Calculated properties

Bi2TaNbO8 (space group C2) by SG4 (remark: doubtful: it includes the strain energy of another functional's geometry) -> BiNbO4–BiTaO4 mixing energy (C2/c endmembers as reference) 0.522 meV per atom